First-principles data

| Crystal | Symmetry | System | Theory | Remark | Result |
|---|---|---|---|---|---|
| N1 Ta1 | P-62m | point defect Cr_Ta, most favorable crystallographically distinct site | r²SCAN | not checked against measurements; may not be converged with the cell's size | solution energy (against bulk Cr and bulk Ta) 1.69 eV |
| adsorbate-free Co (0001) facet | - | C atom (in C6H18N3Ti; bonded to 3 H and N; one of 6 alike) of the adsorbed product of the step Ti(NMe2)4 → Ti(NMe2)3* + NMe2*, coverage = 1.19/nm2 | RPBE ΔSCF on r2SCAN+rVV10 geometries | its lab check passed, but had no case like this; the product may have lower forms; the hole is probably overscreened in this small cell; a charge-transfer final state, so the main line may lie higher | core-level C 1s binding energy (from the Fermi level, calibrated to one measured line) 286.00 eV |
| clean (100) facet of ZrN | - | ordered monolayer of the phosphonic acid C8H19O3P (R-PO(OH)2 → RPO3H* + ½ H2, R = octyl), 3.82 molecules/nm², 2 per cell | r2SCAN+rVV10 on rev-vdW-DF2 geometries | this kind of calculation missed its lab check; such changes were mostly too negative | change in work function on coating 0.39 eV |
| aqueous conversion of [Hf(H3SiO4)2(OH)3(H2O)]⁻ (octahedral, singlet, ligand bound by 2 O, protonated at O ×6) to [Hf(H3SiO4)2(OH)3]⁻ (trigonal bipyramidal, singlet, ligand bound by 2 O, protonated at O ×6) | - | balanced by liquid water; ligand, in any protonation state: silicate | LC-ωPBE-D3(BJ)/SMD//B3LYP-D4 with no outer waters | not checked against measurements | standard Gibbs energy change at 25 °C 16.1 kJ/mol |